crystal & space group & case & method & remark & formation energy E$_{f}$ [eV] \\
\hline
Ti$_{6}$TaSiC$_{4}$ & P$\bar{6}$m2 & neutral C vacancy (site 1 of 2), vs. pure elements, 48 atoms/cell & MS-PBEl & doubtful: it includes the strain energy of another functional's geometry & 2.22 \\
SrCu$_{3}$O$_{4}$ & P4/mmm & neutral Sr interstitial, vs. pure elements, 32 atoms/cell & DFT-PBEsol & - & -3.28 \\
GeSi$_{4}$C$_{4}$Sn & I$\bar{4}$ & neutral Si-on-Sn antisite defect, vs. pure elements, 40 atoms/cell & DFT-PBEsol & - & -1.00 \\
HfTi$_{2}$VSi$_{8}$ & P1 & neutral vanadium-on-Si antisite defect (next to 2 Hf, 2 Si, 2 Ti and 2 V), vs. pure elements, 36 atoms/cell & DFT-PBEsol & - & 1.01 \\
PdPtGe & P6$_{3}$mc & neutral Pd vacancy, vs. pure elements, 36 atoms/cell & DFT-HSE06 & doubtful: it includes the strain energy of another functional's geometry & 1.43 \\
Sr$_{5}$Ge$_{2}$Sb & Fmmm & neutral Sb-on-Ge antisite defect, vs. pure elements, 32 atoms/cell & DFT-PBEsol & - & -0.60 \\
Ca$_{2}$AgZn$_{3}$Sn$_{4}$ & P$\bar{4}$m2 & neutral Zn-on-Sn antisite defect (site 1 of 3), vs. pure elements, 30 atoms/cell & DFT-HSE06 & doubtful: it includes the strain energy of another functional's geometry & -0.12 \\
Al$_{5}$PAs$_{2}$Sb$_{2}$ & R3m & neutral interstitial Cu, vs. pure elements, 40 atoms/cell & DFT (LDA) & doubtful: it includes the strain energy of another functional's geometry & 1.27 \\
Ba$_{4}$SrIn$_{6}$ & P$\bar{6}$m2 & neutral interstitial N, vs. pure elements, 33 atoms/cell & DFT-r2SCAN & - & -0.72 \\
In3AlP2As2 & C2 & neutral P-on-In antisite (site 2 of 2), 32-atom cell, from the pure elements & PET-OMat-S (machine-learned potential) & - & 2.00 \\
Cd$_{4}$HgZnTe$_{6}$ & Cm & neutral Te vacancy (site 1 of 6), vs. pure elements, 36 atoms/cell & DFT-r2SCAN & - & 2.85 \\
Mo$_{5}$RuPtAl & Pmm2 & neutral Ru vacancy, vs. pure elements, 32 atoms/cell & DFT-HSE06 & doubtful: it includes the strain energy of another functional's geometry & 3.11 \\
TiMo$_{6}$Al & C2/m & neutral interstitial C, vs. pure elements, 24 atoms/cell & DFT-PBEsol & - & 0.45 \\
Ca$_{2}$Cu$_{4}$Zn$_{3}$Al & P$\bar{4}$m2 & neutral Cu-on-Zn antisite defect (5-fold site), vs. pure elements, 30 atoms/cell & r2SCAN+rVV10 & - & 0.44 \\
Ga$_{3}$Al$_{3}$P$_{5}$Sb & P3m1 & neutral Al-on-Ga antisite defect (site 2 of 3), vs. pure elements, 36 atoms/cell & DFT-PBEsol & - & -0.03 \\
In$_{4}$Al$_{3}$P$_{4}$As$_{3}$ & P1 & neutral As vacancy (next to 3 Al and 1 In), vs. pure elements, 28 atoms/cell & DFT-r2SCAN & - & 4.17 \\
RbMg$_{4}$Sb$_{3}$ & R$\bar{3}$m & neutral Rb interstitial, vs. pure elements, 32 atoms/cell & MACE-MPA-0+D3(BJ) (machine-learned potential) & - & 1.36 \\
aluminate sodalite Cd$_{4}$Al$_{6}$O$_{12}$S & - & neutral Cd-on-Al antisite defect, vs. pure elements, 46 atoms/cell & DFT-r2SCAN & doubtful & 8.50 \\
Sc2GeSe4 & R3m & neutral Se vacancy (site 4 of 4), 28-atom cell, from the pure elements & HSE06+D3(BJ) & doubtful: it includes the strain energy of another functional's geometry & 4.36 \\
ScTi$_{5}$N$_{6}$ & C2/m & neutral N vacancy (site 2 of 2), vs. pure elements, 36 atoms/cell & PET-MAD-S 1.6 (machine-learned potential) & - & 3.01 \\
PbAl$_{2}$ZrO$_{6}$ & R3 & neutral Zr-on-Al antisite defect (site 1 of 2), vs. pure elements, 70 atoms/cell & DFT-HSE06 & doubtful: it includes the strain energy of another functional's geometry & 0.79 \\
ZrTiN & C2/m & neutral N interstitial, vs. pure elements, 36 atoms/cell & DFT-HSE06 & doubtful: it includes the strain energy of another functional's geometry & -3.66 \\
Ti$_{2}$MnTe$_{6}$ & P$\bar{3}$m1 & neutral Mn interstitial, vs. pure elements, 36 atoms/cell & r2SCAN+rVV10 & doubtful: it includes the strain energy of another functional's geometry & -0.49 \\
FeTlNa2O4 & P2/m, no. 10 & neutral oxygen vacancy (VO) (6-fold site), 32-site supercell, all Δμ = 0 relative to the elemental phases & DFT-r2SCAN & - & 2.54 \\
TiMo$_{6}$Co & C2/m & neutral Ti-on-Mo antisite defect (next to 3 Co, 10 Mo and 1 Ti), vs. pure elements, 24 atoms/cell & DFT-PBEsol & - & -0.82 \\
Sc$_{2}$AuAl$_{3}$ & R$\bar{3}$m & neutral interstitial C, vs. pure elements, 24 atoms/cell & DFT-HSE06 & doubtful: it includes the strain energy of another functional's geometry & 1.29 \\
YAuIn & P31m & neutral Au vacancy (next to 6 In and 3 Y), vs. pure elements, 27 atoms/cell & DFT-PBEsol & - & 1.61 \\
W$_{3}$MoS$_{6}$Se$_{2}$ & P$\bar{6}$m2 & neutral Se vacancy, vs. pure elements, 36 atoms/cell & rVV10 & - & 2.41 \\
CaAuCu$_{4}$ & F$\bar{4}$3m & neutral Au vacancy, vs. pure elements, 24 atoms/cell & DFT-r2SCAN & - & 1.69 \\
Ta3WMo8 & P1 & neutral Ta vacancy (site 2 of 3), 24-atom cell, from the pure elements & DFT-r2SCAN & - & 4.39 \\
MgTe (magnesium telluride) & Imm2 & neutral Te vacancy, biaxially strained by +0.5% in the (110) plane, supercell of 32 atoms, magnesium-rich & DFT (LDA) & - & 1.95 \\
Ba$_{6}$Mg$_{2}$In & Fmmm & neutral Ba vacancy (next to 9 Ba, 2 In and 2 Mg), vs. pure elements, 27 atoms/cell & DFT-r2SCAN & - & 1.55 \\